crystal & space group & case & method & remark & result \\
\hline
Ni2P & P-62m & dilute Bi solute & r2SCAN & it replaces P & solution energy at the solubility limit 2.25 eV; ΔV 15.7 Å³ per solute atom \\
B-Ta2O5 & C2/c & Cl on O's site, site 4e at 0 0.1 0.25, in the growth that favours it most & r2SCAN with HSE06 band edges & further charges may be stable & defect formation energy at mid-gap -0.09 eV \\
lithium niobite (LiNbO$_{2}$) & - & (10$\bar{1}$0) slab, terminated by Nb (out of NbO$_{2}$) over 2 O (out of NbO$_{2}$) and 2 Li, from the bulk band edges & HSE06 & - & E$_{vac}$ − E$_{VBM}$ 3.8 eV \\
MgZrN2 & R-3m & interstitial N & r2SCAN with HSE06 band edges & further charges may be stable & zero-phonon line for hole capture in charge state -1 1.23 eV; d$_{FC}$ (hole capture, initial charge state -1) 0.73 eV \\
HInO$_{4}$Se & P$\bar{1}$ & substitutional Zn impurity at the In site, 2i site, fractional coordinates 0.31, 0.69, 0.49, growth regime where this defect forms most readily & r2SCAN with HSE06 band edges & further charges may be stable & defect formation energy at mid-gap 0.50 eV \\
scandium digermanide (ScGe$_{2}$) & Cmcm & isolated As solute atom & r2SCAN & it replaces Ge; with a chemical potential of 0.0 eV for the replaced atom & heat of solution with respect to the pure elemental solute -0.62 eV \\
BaMoO$_{3}$ & Cm & (0 0 1) slab, terminated by Mo over BaO$_{3}$, from the bulk band edges & r2SCAN+U & - & E$_{vac}$ − E$_{VBM}$ 5.0 eV \\
ordered Sb$_{2}$Se$_{0.75}$S$_{2.25}$ & P$\bar{1}$ & (0 0 1) slab, terminated by Se over S, 2 Sb, 2 S and 2 S, from the bulk band edges & r2SCAN+rVV10 & - & conduction band minimum below the vacuum level 4.2 eV \\